Calculated properties

BiMg2VO6 in Pnma; HSE06+D3; enthalpy of formation -2.3 eV atom⁻¹
fluorite TbO2 in Fm-3m, 4f electrons in the valence; GGA-PBEsol (remark: in its own antiferromagnetic order); net spin moment 0.0 μ_B/atom